{"compound": "WSn₂S₆", "space_group": "No. 12", "system": "-1% uniaxial strain along [010]", "method": "r2SCAN+rVV10", "density of states N(E) averaged over approximately E_F ± 0.2 eV [states/eV per atom]": 0.498, "E(ε) − E(0) [meV per atom]": 0.959, "uniaxial stress σ (positive in tension) [GPa]": -1.170}
{"compound": "ludlamite H₈Fe₃P₂O₁₂", "method": "HSE06", "calculated band gap E_g [eV]": 4.05}
{"compound": "TaV₃Ir₂Co₄", "space_group": "No. 26", "method": "r2SCAN", "heat of formation [eV/atom]": -0.22}
{"compound": "Zr₆B₃N₂", "space_group": "No. 12", "method": "PBEsol", "heat of formation [eV/atom]": -1.04}
{"compound": "ordered Zr₀.₅Ti₀.₅Se₂", "space_group": "No. 10", "method": "optPBE-vdW", "density of states N(E) averaged over approximately E_F ± 0.2 eV [states/eV per atom]": 0.177}
{"compound": "TaWTi₃C₅", "space_group": "No. 160", "method": "r2SCAN", "density of states N(E) averaged over approximately E_F ± 0.2 eV [states/eV per atom]": 0.293}
{"compound": "LiTaRuSi", "space_group": "No. 216", "method": "PBEsol+DMFT", "largest long-lived d-shell local moment in the paramagnetic state [Bohr magnetons]": 0.000, "highest instantaneous on-site magnetic moment of the d electrons [Bohr magnetons]": 1.451}
{"compound": "V₆ReMn", "space_group": "No. 65", "method": "r2SCAN", "density [g/cm3]": 8.730, "⟨d_NN⟩ [Å]": 2.541, "unit-cell parameter a [Å]": 5.891, "unit-cell edge length b [Å]": 11.96, "lattice parameter c [Å]": 2.952, "mean distance between the rhenium site and the 8 closest atoms [Å]": 2.572}
{"compound": "Hg4MgSe4Te", "space_group": "Imm2", "method": "optPBE-vdW", "calculated band gap E_g [eV]": 0.00}
{"compound": "A15 Mo₃Al", "method": "r2SCAN", "V/N [A^3/atom]": 15.2}
{"compound": "ScInS₂", "space_group": "No. 164", "method": "HSE06", "remark": "doubtful: it includes the strain energy of another functional's geometry", "heat of formation [eV/atom]": -1.41}
{"compound": "CoPdNiSi₆", "space_group": "No. 156", "method": "r2SCAN", "unit-cell parameter a [Å]": 3.826, "lattice parameter c [Å]": 9.702, "density [g/cm3]": 5.301, "⟨d_NN⟩ [Å]": 2.308}